Simulation summary

With HSE06 hybrid DFT, we obtain for Cd1 Hg1 S3 Te2 Zn3 (Cm, monoclinic) a calculated Eg of 1.1 eV.

With r2SCAN meta-GGA, we obtain for B2 N1 P1 (Pmc2₁, orthorhombic) (-3.6% biaxial strain parallel to (100), zero out-of-plane strain) an average distance from each atom to its closest neighbor of 1.662 Å, a minimum first-shell coordination distance d_min of B of 1.560 Å and a longest B–X distance (X = first-shell neighbor) of 1.658 Å.

With r2SCAN meta-GGA, we obtain for Ge1 Mg1 O6 Sc2 (R3, rhombohedral) a mass per unit volume of 4.435 g/cc, an average distance from each atom to its closest neighbor of 1.952 Å, a cell parameter a of 5.169 Å, a lattice parameter c of 13.73 Å and an average distance from the Sc site to its 6 nearest neighbors of 2.125 Å.

With optB88-vdW, we obtain for Ge1 Pb3 S3 Se1 (Pmmm, orthorhombic) (fixed SnPb₃S₃Se cell) a calculated Eg of 0.2 eV.